* polar Pca2₁ phase of HfO2 with 6.25 cat.% Ti, (001) film at -3% biaxial strain, one quasi-random Hf30Ti2O64 cell, uniform polarization reversal with oxygen crossing the cation planes, through Pbcm: r2SCAN+rVV10 (remark: this method missed its lab check; real films switch at far lower fields) intrinsic Ec from the steepest slope of the path (forward) 18.2 MV/cm, homogeneous-switching coercive field from the path's steepest slope, backward 18.2 MV/cm
* hydroxylated α-cristobalite SiO2(101) (single silanols, 4.9 OH/nm²), loss peak (mostly the O-H stretch of weakly hydrogen-bonded OH bonded to Si) in the infrared difference spectrum (after less before, reacting groups only, field normal to the surface, 20 cm-1 line width) of the step O-H* + HfCp(NMe2)3 → O-Hf(C5H5)(NMe2)2* + HNMe2, 1.6 nm² cell: r2SCAN+rVV10 (remark: such values missed their lab check in r2SCAN+rVV10; the product may have lower forms) harmonic frequency 3697 cm⁻¹
* monoclinic ZrO2, substitutional Mn on the Zr site (Mn_Zr), in its lowest form at each charge: DD-r2SCAN (remark: not checked against measurements) Ω_rel at q = 0 -5.5 Å3
* RuO(PhEt) adsorbed on Ru(0001), PhEt: ethylbenzene: r2SCAN+rVV10//rev-vdW-DF2 (remark: the same calculation in rev-vdW-DF2 missed its lab check) formation energy taking Ru(s), CH4(g), H2O(g) and H2(g) as the reference states 7.24 eV
* InGaZnO4 quenched into the amorphous state at 270 K ps⁻¹, O atom (neighbours Ga at 1.86 Å (which has 4 O), Zn at 2.05 Å (4 O), In at 2.18 Å (6 O), In at 2.36 Å (6 O); 2.58 Å from the defect) at an O vacancy (charge 0; the missing O was bonded to 1 In, 2 Ga and 1 Zn; nearest metals In at 1.2 Å, Ga at 1.7 Å, Ga at 2.3 Å, Zn at 2.6 Å and In at 3.6 Å): HSE06 ΔSCF on r2SCAN geometries (remark: not checked against measurements; a learned potential made the glass) O 1s core-level binding energy shift relative to the O average in the defect-free film 0.48 eV
* surface reaction Co(C2H5)Cl_ads → CoCl_ads + C2H5_ads over Co(0001): optB88-vdW//rev-vdW-DF2 (remark: this method puts whole depositions too far uphill) ΔE_rxn (species adsorbed separately) 0.24 eV
* Al* on Al-terminated Al3Ti(110), 1.4 nm² cell: RPBE//rev-vdW-DF2 (remark: not checked against measurements) E_form per adsorbate (mean, 0.7 nm⁻², μ_Al = bulk Al) 0.03 eV, E_form per adsorbate (mean, 2.1 nm⁻², μ_Al = bulk Al) 0.00 eV, E_form per adsorbate (mean, 4.3 nm⁻², μ_Al = bulk Al) -0.01 eV, E_form per adsorbate (mean, 6.4 nm⁻², μ_Al = bulk Al) 0.00 eV, E_form per adsorbate (mean, 17.1 nm⁻², μ_Al = bulk Al) -0.01 eV
* Si-I, Mn on a lattice site (Mn_Si), charge -1, spin 2, about Cs symmetry, nucleus: Si with 3 Si at 2.33 Å and 1 Mn at 2.43 Å, 2.43 Å from the atom with the most spin: HSE06 (remark: may be spin-contaminated; the isotropic part lacks core polarization) ²⁹Si principal hyperfine coupling constant (smallest in magnitude) 16.7 MHz, middle principal silicon-29 HFC value by magnitude 17.4 MHz, largest-magnitude principal component of A(²⁹Si) 17.9 MHz
* short-circuited SrRuO3(001)/wurtzite AlN(0001)/SrRuO3(001) capacitor with RuO2-terminated electrodes, 8 cation planes thick, cubic perovskite SrRuO3 strained to fit the film, single domain: r2SCAN+rVV10 (remark: not checked against measurements) bulk-averaged out-of-plane polar cation–anion offset Δz_bulk 0.59 Å
* Ba-doped, O-deficient tetragonal Hf0.5Zr0.5O2 (P42/nmc) with Ba on 3.12% of cation sites and compensating vacancies on 1.56% of O sites, clamped to the polar phase's (111) plane at -3% biaxial strain, in its own lowest orientation, one quasi-random Zr16Hf15BaO63 cell: LDA (remark: the same calculation in r2SCAN+rVV10 missed its lab check; the tetragonal cell is distorted, and is tetragonal only on average) ⟨ε^S⟩, static relative permittivity 27.3, clamped out-of-plane static dielectric constant, with the fourfold axis tilted about 55° from the normal 30.6, lowest principal static κ at fixed strain 18.0, median principal value of the static relative permittivity tensor, constant strain 28.1, largest principal static dielectric constant at fixed strain 35.8
* amorphous In-Zn oxide (In:Zn = 1:3), O atom (bonded to 1 In and 3 Zn; 3.42 Å from the defect) at an O vacancy (charge 0; the missing O was bonded to 1 In and 3 Zn; nearest metals Zn at 1.8 Å, Zn at 1.8 Å, Zn at 1.8 Å, In at 2.2 Å and Zn at 3.1 Å): r2SCAN (remark: such values missed their lab check; a learned potential made the glass; includes a lasting rearrangement of the glass) NQCC C_Q for ¹⁷O 3.73 MHz, ηQ 0.20
* homonuclear pair of neutral magnesium atoms in isolation, lowest electronic state found: scalar-relativistic r2SCAN HOMO level at 0.8 Å separation -4.22 eV, HOMO level at 0.9 Å separation -4.12 eV, HOMO level at 1 Å separation -4.07 eV, HOMO level at 1.1 Å separation -4.03 eV, HOMO level at 1.2 Å separation -3.98 eV, HOMO level at 1.3 Å separation -3.92 eV
* native oxide of tungsten, modeled as amorphous WO3 with 4.1 OH per nm², bis(cyclopentadienyl)dimethylhafnium adsorbed, 1.46 nm² cell: r2SCAN+rVV10 (remark: one patch of a glass that a learned potential made) change in the cell's dipole moment on adsorption (positive if its positive end points outward) 0.08 e Å, adsorption-energy ZPE correction 0.03 eV, molar entropy of adsorption (harmonic) at 250 °C and 1 bar -190 J/(mol K)
* bare Cu(111), O atom (bonded to H and C, and to Cu of the surface) of intact adsorbed ethylene glycol, coverage 1.14 per nm²: RPBE ΔSCF on r2SCAN+rVV10 geometries O 1s BE (vs. EF, one-point calibration to experiment) 532.85 eV
* splitting of Al(CH3)2F* into Al(CH3)F* + CH3* on the mixed aluminum/nickel-terminated NiAl(110) surface: rev-vdW-DF2 (remark: this method puts whole depositions too far uphill) ΔE_rxn (species adsorbed separately) 0.06 eV
* isolated neutral N–Hg atom pair, lowest electronic state found, classical scattering by the repulsive part of the potential, N striking Hg at rest, by laboratory energy: scalar-relativistic r2SCAN (remark: not checked against measurements) nuclear stopping power per unit atomic number density at 107 eV 39.0 eV Å², nuclear stopping power per unit atomic number density at 321 eV 70.4 eV Å², nuclear stopping power per unit atomic number density at 1070 eV 121 eV Å², nuclear stopping power per unit atomic number density at 3209 eV 172 eV Å²
* amorphous Si3N4 surface with 4.3 NH2 nm⁻² and 4.3 NH nm⁻², reaction N-H* + MoO2Cl2 → N-MoO2Cl* + HCl at a full inhibitor layer of butyltrihydroxysilane (bound by Si(nBu)(OH)3 + NH2* → SiC4H11O3* + NH3; 3.4 per nm²), 1.16 nm² cell: rev-vdW-DF2//r2SCAN+rVV10 (remark: not checked against measurements; an unconfirmed saddle; its edge-sharing tetrahedra may be unusually reactive; one patch of a glass that a learned potential made; the slab has a lower form) transition-state energy referenced to the reactants at infinite separation 1.90 eV, activation energy Ea referenced to the adsorbed state 2.22 eV
* Hf-substituted perovskite SrTiO3 (1 Hf on Ti sites per 4 formula units), (110) film clamped to the lattice of SrRuO3, space group P1, pseudocubic axes a ≤ b: PBEsol (remark: the same calculation in r2SCAN+rVV10 missed its lab check; for one orientation of the dopants; the cell is polar, so this may be a frozen ferroelectric's response; r2SCAN+rVV10 missed a lab check of how strain shifts anatase's soft mode; omits the quantum motion that keeps real SrTiO3 non-polar) soft phonon frequency for polarization along a 144 cm⁻¹, wavenumber of the soft transverse optical phonon polarised along b 42 cm⁻¹, soft-mode frequency along the c axis 92 cm⁻¹, relative weight of the soft mode in the phonon part of the permittivity (E ∥ a) 0.19, soft-mode dielectric strength normalised to the sum over all polar phonons (E ∥ b) 0.21, Δε_soft/ε_ion along c 0.12
* gas-phase reaction RhI → Rh + I: ωB97M-V//PBE0-D3(BJ) (remark: not checked against measurements; unsure, as CCSD(T) disagrees; spin-orbit coupling is treated only roughly; spin-contaminated; a ground state's spin is unsure) BDE at 298 K 260.2 kJ mol⁻¹, reaction free energy at 298 K and 1 bar 232 kJ mol⁻¹, reaction free energy at 500 K and 1 bar 214 kJ mol⁻¹, reaction free energy at 700 K and 1 bar 195 kJ mol⁻¹
* clean (110) surface of RuAl, surface Ru atom (bonded to 6 Al and 4 Ru, and to N of the adsorbate; 0.2 Å above the adsorbate-free surface's top heavy atom; one of 2 alike) beside intact adsorbed SiH(NMe2)3, coverage 1.00 per nm²: PBEsol ΔSCF on r2SCAN+rVV10 geometries (remark: its lab check passed, but had no case like this; its calibration, in a metal, may not carry over; at best metastable, as a reacted form is lower) Ru 3d5/2 BE (vs. EF, one-point calibration to experiment) 278.85 eV
* isolated neutral S–Y atom pair, lowest electronic state found, spin-unrestricted: scalar-relativistic ωB97M-V (remark: unlike r2SCAN's) net number of unpaired electrons at 1.2 Å 1, net number of unpaired electrons at 1.3 Å 1
* the gas-phase dissociative ionization e⁻ + HfCl3(NH2) → HfCl2(NH2) + Cl⁺ + 2 e⁻: PBE0-D3(BJ)//ωB97X-D3(BJ) (remark: not checked against measurements) Eth (thermochemical, 0 K) 18.19 eV
* TS2 (Ge–O bond cleavage, GeO2 model cluster Ge(OH)3-OGeH3, aqueous HF + H3O⁺ etchant), 3 further explicit waters, etchant at 1 mol/L, its parts already together, associative path; at this point: 2 H transfers: B3LYP-D4/C-PCM length of the Ge–O bond to the leaving group 1.845 Å, magnitude of the unstable-mode frequency 480 cm⁻¹
* gas-phase dissociative electron attachment e⁻ + Zr(tBu)Cl3 → Zr(tBu)Cl2⁻ (rearranged) + Cl: PBE0-D3(BJ)//ωB97X-D3(BJ) (remark: not checked against measurements; a ground state's spin is unsure) Eth (thermochemical, 0 K) 4.22 eV